Computed values

DFT-PBEsol run on PtPd3Si8 [#12] finished: mixing energy relative to PtSi2 and PdSi2 in the Pnnm structure = 0.016 meV per atom